First-principles data

We ran r2SCAN+U shifted to the HSE06 gap on TlCrP2O7 (P2_1/c) and found that its optical absorption edge at 1 μm⁻¹ (direct transitions only) is 4.94 eV, its calculated onset energy in excess of the band gap E_g is 0.09 eV, its optical absorption edge at 10 μm⁻¹ (direct transitions only) is 6.11 eV, its linear absorption coefficient (direct transitions, 589 nm) is 0.00 per μm and its ideal solar cell efficiency for a 0.5 μm thick absorber with direct absorption only is 0.0 %.
We ran r2SCAN+rVV10 on C26H24MnN6O2S2 (P-1) and found that its size of the O NMR quadrupolar coupling C_Q is 11.2 MHz, its frequency of the uppermost O NQR line is 3.32 MHz, its EFG V_zz (S) is 20.7 ×10²¹ V/m², its quadrupole asymmetry parameter for sulfur is 0.12, its size of the S NMR quadrupolar coupling C_Q is 34.7 MHz and its frequency of the uppermost S NQR line is 17.4 MHz.